At the r²SCAN level, Fe<sub>2</sub>NiB(110) (Pnma, #62) shows a WF of 4.62 eV.

At the r²SCAN level, CaAl<sub>2</sub>O<sub>4</sub>(100) (Fd-3m, #227) shows a surface energy per unit area of 0.80 J m-2.